nitrided SiO2 on Si(110), Si dangling bond (backed by three Si, a centre of the Pb family) near the interface, 1.0 Å into the Si from interface 2; HISS (remark: one site in one model; shallow levels aren't counted); stable charge with the Fermi level at the VBM of Si 1 e; stable charge with the Fermi level at the CBM of Si -1 e
oxygen vacancy near the Si4O5N2/Si(001) interface, at a depth of 4.7 Å in amorphous Si4O5N2 from interface 1, 2-fold coordinated by Si; HISS (remark: one site in one model; shallow levels aren't counted; the defect moves or rebonds away from this site; probably a metastable form); stable charge with the Fermi level at the VBM of Si 2 e
N vacancy with added 2 F near the interface of Si3N4 on Si(001), at a depth of 0.1 Å in the Si from interface 1; HSE06 (remark: one site in one model; shallow levels aren't counted); stable charge with the Fermi level at the VBM of Si 1 e; stable charge with the Fermi level at the CBM of Si 0.00 e
an O vacancy near the interface of HfO2 on Si(001), 3.2 Å into the amorphous HfO2 from interface 2, the lower (001) face of Si against HfO2, at a site bonded to 3 Hf; TASK (remark: one site in one model; shallow levels aren't counted; a lower structure may be missing); stable charge with the Fermi level at the VBM of Si 2 e; stable charge with the Fermi level at the CBM of Si 1 e
near-interface H interstitial in Al2O3/Si(001), 7.9 Å into the Si from interface 2, the lower (001) face of Si against Al2O3, bonded to 2 Si at charge +1, bonded to 1 Si at charge -1; HSE06 (remark: one site in one model; shallow levels aren't counted); stable charge with the Fermi level at the VBM of Si 1 e; stable charge with the Fermi level at the CBM of Si -1 e
Si(110)/SiO2/HfO2 system, Si dangling bond (backed by three Si, a centre of the Pb family) near the interface, depth 0.9 Å in the Si, lower (110) face against SiO2, interface 4; HISS (remark: one site in one model; shallow levels aren't counted); stable charge with the Fermi level at the VBM of Si 1 e; stable charge with the Fermi level at the CBM of Si -1 e
interstitial H near the interface of Hf0.5Zr0.5O2/SiO2 on Si(001), 1.4 Å into the amorphous Hf0.5Zr0.5O2 from interface 3, the second interface of SiO2 with Hf0.5Zr0.5O2, bonded to 1 O at charge +1, bonded to 1 Hf + 1 Zr at charge -1; HISS (remark: one site in one model; shallow levels aren't counted); stable charge with the Fermi level at the VBM of Si 1 e; stable charge with the Fermi level at the CBM of Si -1 e